{"formula": "Li3PSSe3", "sg": "#8", "xc": "PBEsol", "bulk modulus [GPa]": 30}
{"formula": "CdCu2SiS2Te2", "sg": "#5", "xc": "PET-OMat-S (machine-learned potential)", "bulk modulus [GPa]": 58}
{"formula": "In4Se3S", "sg": "#160", "xc": "LDA", "bulk modulus [GPa]": 31}
{"formula": "WZrSi2", "sg": "P21/m", "xc": "PET-OMat-S (machine-learned potential)", "bulk modulus [GPa]": 175}
{"formula": "RbLiHgF6", "sg": "P312", "xc": "vdW-DF-C09", "bulk modulus [GPa]": 29}
{"formula": "NaSnSb", "sg": "R3m", "xc": "PBEsol", "bulk modulus [GPa]": 25}
{"formula": "GaLiSSe", "sg": "#24", "xc": "SevenNet-0 (machine-learned potential)", "bulk modulus [GPa]": 35}
{"formula": "TaNbCSn", "sg": "#164", "xc": "PET-MAD-S 1.6 (machine-learned potential)", "bulk modulus [GPa]": 133}
{"formula": "ZnSr2Mg", "sg": "#225", "xc": "MACE-MPA-0 (machine-learned potential)", "bulk modulus [GPa]": 21}
{"formula": "GaBa3O", "sg": "#221", "xc": "LDA", "bulk modulus [GPa]": 41}
{"formula": "Sc2Ru3Ga", "sg": "Cmmm", "xc": "PET-MAD-S 1.6 (machine-learned potential)", "bulk modulus [GPa]": 161}
{"formula": "AgIrW2", "sg": "#47", "xc": "PBEsol", "bulk modulus [GPa]": 284}
{"formula": "Cu2Ni3Co", "sg": "#10", "xc": "EAM (force field)", "bulk modulus [GPa]": 162}
{"formula": "LaLiS2", "sg": "#166", "xc": "SevenNet-l3i5 (machine-learned potential)", "bulk modulus [GPa]": 40}
{"formula": "Cd4Se2STe", "sg": "Pm", "xc": "PBEsol", "bulk modulus [GPa]": 50}
{"formula": "SrLiP", "sg": "#166", "xc": "PBEsol", "bulk modulus [GPa]": 37}